{"compound": "BaGe2", "space_group": "R-3m", "system": "on the lattice of SrGe2", "method": "r2SCAN meta-GGA", "mean nearest-neighbour (NN) spacing [Å]": 2.798, "average distance from the Ba site to its 8 nearest neighbors [Å]": 3.274}
{"compound": "HfMnCuRh", "space_group": "F-43m", "method": "HSE06 hybrid DFT", "calculated bandgap energy [eV]": 0.00}
{"compound": "Zn5S4Te", "space_group": "I-4m2", "method": "TM", "remark": "doubtful: the cell isn't fully relaxed", "ΔEf [eV atom⁻¹]": -0.65}
{"compound": "NaBiHf2O6", "space_group": "Imm2", "method": "GGA-PBEsol", "calculated bandgap energy [eV]": 2.96}
{"compound": "Ti6Mn3TlSn2", "space_group": "Cmmm", "method": "HSE06 hybrid DFT", "calculated bandgap energy [eV]": 0.00}
{"compound": "In4Sb3P", "space_group": "Cm", "method": "r2SCANh", "remark": "doubtful: it includes the strain energy of another functional's geometry", "E_mix (ref. InSb and InP, both P63mc) [meV per atom]": 43.10}
{"compound": "TlIn3H4Se4", "space_group": "P1", "method": "r2SCAN+D3(BJ)", "average volume per atom [Å^3/atom]": 24.9}
{"compound": "Na2InGaTe4", "space_group": "I-4", "system": "at 8 GPa", "method": "r2SCAN+SOC", "calculated smallest valence-to-conduction band gap at the same k-point [eV]": 0.689}
{"compound": "Ru2Rh", "space_group": "R32", "method": "r2SCAN meta-GGA", "average volume per atom [Å^3/atom]": 13.5}
{"compound": "W2N", "space_group": "P6_3/mmc", "system": "-0.8% biaxial strain in the (0001) plane", "method": "MS2", "D(E) averaged from about 0.2 eV below to about 0.2 eV above EF [states/eV per atom]": 0.571}
{"compound": "ZrTaV10", "space_group": "C2/m", "method": "GGA-PBEsol", "average volume per atom [Å^3/atom]": 14.1}
{"compound": "CdZn3Se4", "space_group": "R3m", "system": "+2.4% biaxial strain in the (11-20) plane", "method": "HSE06 hybrid DFT", "average volume per atom [Å^3/atom]": 25.3}
{"compound": "BaS", "space_group": "P6_3/mmc", "method": "HSE06 hybrid DFT", "calculated bandgap energy [eV]": 2.88, "measured": "BaS (NaCl structure, Fm-3m): band gap = 3.81 eV (2 K, indirect, X-Gamma)"}
{"compound": "Hf2Pt2Se7Te", "space_group": "P3m1", "method": "HSE06 hybrid DFT", "calculated bandgap energy [eV]": 0.34}
{"compound": "AlB2P2As", "space_group": "I-4m2", "method": "SCAN", "calculated bandgap energy [eV]": 0.92}
{"compound": "Sr3Mg2Cu2As4", "space_group": "P-3m1", "method": "PBE0", "average volume per atom [Å^3/atom]": 23.5}
{"compound": "full-Heusler TaFe2Al", "space_group": "Fm-3m", "system": "+1.6% biaxial strain in the (110) plane", "method": "HSE12s", "calculated bandgap energy [eV]": 1.61}
{"compound": "CdIn2SnAs4", "space_group": "I-42m", "method": "PET-OMAD-S (machine-learned potential)", "arithmetic mean of the Voigt and Reuss shear moduli [GPa]": 25.73, "Young's modulus (Voigt–Reuss–Hill average) [GPa]": 66.60, "elastic stiffness c11 [GPa]": 76.49, "elastic stiffness c12 [GPa]": 43.13, "elastic stiffness c13 [GPa]": 42.77, "elastic stiffness c33 [GPa]": 75.15}
{"compound": "TaCo3S4", "space_group": "P-43m", "method": "DFT-LDA", "remark": "not the ground state", "D(E) averaged from about 0.2 eV below to about 0.2 eV above EF [states/eV per atom]": 1.141, "spin polarisation of the electronic states near the Fermi level [%]": -47.49, "max. atomic spin moment ms [μB]": 1.616}
{"compound": "Na3AuS2", "space_group": "R-3c", "method": "BLYP", "remark": "doubtful: it includes the strain energy of another functional's geometry", "ΔEf [eV atom⁻¹]": -1.04}
{"compound": "Rb2SrCdCl6", "space_group": "Fm-3m", "method": "HSE06+BSE", "ground-state direct-exciton binding energy [eV]": 0.925, "refractive index at λ = 589 nm from the Bethe–Salpeter equation": 1.790}
{"compound": "Mg2HgSn", "space_group": "Fm-3m", "method": "GGA-PBEsol", "ΔEf [eV atom⁻¹]": -0.24}
{"compound": "Ba3SrCl4Br4", "space_group": "I4mm", "method": "r2SCAN meta-GGA", "remark": "doubtful", "orientationally averaged effective hole mass (harmonic average) [m_e]": 1.138}
{"compound": "rock-salt SiC", "method": "GGA-PBEsol", "D(E) averaged from about 0.2 eV below to about 0.2 eV above EF [states/eV per atom]": 0.149, "ΔE relative to P63mc [meV per atom]": 655.4}